Simulation summary

silicon-rich hydrogenated amorphous silicon nitride (SiN:H) with 13% H (modelled as Si52N56H16), reaction Si-H + H2O → Si-OH + H2 of one molecule with one Si-H bond, at one 1.49 Å bond picked for a low transition state and for a low product, with the attacked Si bonded to 2 H and 2 N, and the leaving H to 1 Si by r2SCAN+rVV10 (remark: barely checked against measurements; the glass is a bond-switching model; probably about 0.2 eV too low, to judge by coupled cluster on molecules) => transition-state energy (relative to the free gas and the empty glass) 0.88 eV, activation barrier (from the molecule's lowest state beside the bond) 1.40 eV
Ru (0001), bare, reaction Ru(tmm)(CO)3 → Ru(tmm)(CO)2* + CO* (Ru(tmm)(CO)3 = tricarbonyl(trimethylenemethane)ruthenium) at a full inhibitor layer of acetylacetone (enol) (bound by Hacac → C5H7O2* + ½ H2; 2.5 per nm²), 1.57 nm² of surface per supercell by rev-vdW-DF2//r2SCAN+rVV10 (remark: not checked against measurements; the inhibitors move aside, over an unknown barrier; the top may be a constrained point on the way into the layer) => transition-state energy (relative to the separated reactants) 0.59 eV, shift of the transition-state energy by the inhibitor (inhibited less uninhibited surface, each at its best site) 3.93 eV